At the DFT (r2SCAN) level, a (110) film of CoNiAl2 (about 10 Å thick, with In for the outermost Al) shows an electron work function of 4.16 eV.
At the DFT-PBE level, the (010) surface plane of orthorhombic ZrNbZn$_2$ in Amm2, No. 38 (7.9 Å thin film) shows an electron work function of 3.49 eV.
According to DFT (r2SCAN), the (001) surface plane of orthorhombic NiAl$_2$ in Immm, No. 71 (4.0 Å thin film) has an electron work function of 4.18 eV.
At the DFT-PBEsol level, the (11$\bar{2}$0) surface plane of rhombohedral Mg$_2$NiZnSn$_2$ in R3m, No. 160 (4.4 Å thin film) shows an electron work function of 4.03 eV.
Measurements on the (110) surface of Pt (Fm-3m) find a work function of 5.5 eV (single crystal, (110) face). According to r2SCAN+rVV10, the (110) surface plane of platinum (Pt) (15.2 Å thin film) has an electron work function of 5.42 eV.
At the DFT-PBE level, the (10-10) surface of La2Sn in P63/mmc (14.7 Å film) shows an electron work function of 3.17 eV.
At the PBE+D3(BJ) level, the (11$\bar{2}$0) surface plane of rhombohedral Ga$_2$NAs in R3m, No. 160 (5.4 Å thin film) shows an electron work function of 4.38 eV.
According to DFT-PBE, the (11$\bar{2}$0) surface plane of trigonal CoNiAs$_2$ in P$\bar{3}$m1, No. 164 (5.4 Å thin film) has an electron work function of 4.87 eV.
According to DFT-PBE, the (010) surface plane of monoclinic Ti$_2$SiGe in C2/m, No. 12 (7.3 Å thin film) has an electron work function of 3.97 eV.
According to PBE+D3(BJ), a 2D sheet of monoclinic TiSnSe$_4$ in C2/m, No. 12 (thickness of 3 layers) has an electron work function of 5.70 eV.
At the DFT-PBE level, a (0001) surface slab of magnesium oxide (MgO) (ca. 11 Å thick, outermost magnesium exchanged for nickel) shows an electron work function of 4.81 eV.
According to r2SCAN+D3(BJ)+SOC, a (100) surface slab of tellurium (Te) (~11 Å thick) has an electron work function of 4.81 eV.